Calculated properties

| Compound | Symmetry | System | Functional | Remark | Result |
|---|---|---|---|---|---|
| NbWIr3Co3 | Amm2, #38 | copper atom occupying an iridium lattice site (site 1 of 2), 1 in 12 | HSEsol | - | mean density of states in a window of roughly ±0.4 eV centred on E_F 0.351 states/eV per atom; spin polarisation near the Fermi level 12.58 %; net spin magnetic moment per cell 14.4 μ_B; largest local spin magnetic moment μ_spin 1.847 μ_B |
| RuPd7 | Fm-3m, #225 | neutral ruthenium vacancy, 32-atom cell | PBEsol | - | mean density of states in a window of roughly ±0.4 eV centred on E_F 1.616 states/eV per atom |
| La2PdNi3As4 | P-4m2 | neutral La vacancy, 30-atom cell | HSE06 | - | mean density of states in a window of roughly ±0.4 eV centred on E_F 0.411 states/eV per atom |
| MgPd6Ag5 | C2/m, #12 | neutral palladium vacancy (next to 7 Ag, 1 Mg and 4 Pd), 36-atom cell | rev-vdW-DF2 | - | mean density of states in a window of roughly ±0.4 eV centred on E_F 0.494 states/eV per atom |
| Ti4AuInN2 | P-6m2, #187 | silicon atom occupying an indium lattice site, 1 in 4 | SG4 | - | mean density of states in a window of roughly ±0.4 eV centred on E_F 0.500 states/eV per atom |
| HfTa2Nb2 | R-3m | neutral Nb vacancy, 35-atom cell | PBEsol | - | mean density of states in a window of roughly ±0.4 eV centred on E_F 1.242 states/eV per atom |
| ordered Sr2Al2.5Ga0.5 | Amm2, #38 | - | HSE06 | - | mean density of states in a window of roughly ±0.4 eV centred on E_F 0.510 states/eV per atom |
| Cr5BSi3 | P63/mcm, #193 | niobium atom occupying a chromium lattice site (8-fold site), 1 in 20 | r²SCAN | - | mean density of states in a window of roughly ±0.4 eV centred on E_F 0.631 states/eV per atom; spin polarisation near the Fermi level 19.29 %; largest local spin magnetic moment μ_spin 1.470 μ_B |
| Hf7Nb12Mo2W7C21 | P1, #1 | middle pair | PBEsol | - | mean density of states in a window of roughly ±0.4 eV centred on E_F 0.330 states/eV per atom |
| 1T-PtSe2 | P-3m1, #164 | - | HSE12s | doubtful: the average over energy may be far from the value at the Fermi level itself, and can even change the other way | mean density of states in a window of roughly ±0.4 eV centred on E_F 0.132 states/eV per atom |
| Y3Cu2In3 | P31m, #157 | - | r²SCAN | - | mean density of states in a window of roughly ±0.4 eV centred on E_F 0.596 states/eV per atom |
| Ca2Ni3P4 | P-4m2, #115 | neutral antisite nickel on the phosphorus sublattice (5-fold site), 36-atom cell | LDA | - | mean density of states in a window of roughly ±0.4 eV centred on E_F 0.552 states/eV per atom |
| Y3RhZn2 | P4/mmm, #123 | neutral yttrium vacancy (14-fold site), 24-atom cell | r²SCAN | - | mean density of states in a window of roughly ±0.4 eV centred on E_F 0.632 states/eV per atom |
| CsCl-type CoSi | - | - | OFR2 | - | mean density of states in a window of roughly ±0.4 eV centred on E_F 0.612 states/eV per atom; spin polarisation near the Fermi level -54.27 %; largest local spin magnetic moment μ_spin 0.670 μ_B |
| Ta2S3 | P6322, #182 | antimony atom occupying a tantalum lattice site (site 1 of 3), 1 in 24 | r²SCAN+SOC | - | mean density of states in a window of roughly ±0.4 eV centred on E_F 0.412 states/eV per atom |
| La2Rh3ZnP4 | P-4m2, #115 | neutral phosphorus vacancy (site 2 of 3), 30-atom cell | PBEsol | - | mean density of states in a window of roughly ±0.4 eV centred on E_F 0.414 states/eV per atom |
| PdPtNi2Ge2 | P4mm, #99 | silicon atom occupying a germanium lattice site (next to 4 Ni, 1 Pd and 4 Pt), 1 in 8 | optB88-vdW | - | mean density of states in a window of roughly ±0.4 eV centred on E_F 0.246 states/eV per atom |
| A15 Cr3Ge | - | palladium atom occupying a germanium lattice site, 12.5% Pd | HSE06 | - | mean density of states in a window of roughly ±0.4 eV centred on E_F 0.524 states/eV per atom |
| YRh2PtB | P2/m, #10 | hafnium atom occupying an yttrium lattice site, 1 in 6 | LDA | - | mean density of states in a window of roughly ±0.4 eV centred on E_F 0.330 states/eV per atom |
| delta-WN | P-6m2, #187 | aluminum atom occupying a tungsten lattice site, 1 in 18 | r²SCAN | - | mean density of states in a window of roughly ±0.4 eV centred on E_F 0.472 states/eV per atom |
| Hf3Fe2Cu | P4/mmm, #123 | platinum atom occupying an iron lattice site, 1 in 8 | r²SCAN | - | mean density of states in a window of roughly ±0.4 eV centred on E_F 0.656 states/eV per atom; spin polarisation near the Fermi level 3.22 % |
| L12 Ni3Sn | - | aluminum atom occupying a tin lattice site, 1 in 8 | r²SCAN | - | mean density of states in a window of roughly ±0.4 eV centred on E_F 0.835 states/eV per atom |
| Cr3Ir | Pm-3n, #223 | magnesium atom occupying an iridium lattice site, 25% Mg | PBEsol | - | mean density of states in a window of roughly ±0.4 eV centred on E_F 1.180 states/eV per atom |
| Zr2Si | I4/mcm, #140 | bismuth atom occupying a silicon lattice site, 1 in 8 | TM | - | mean density of states in a window of roughly ±0.4 eV centred on E_F 0.559 states/eV per atom |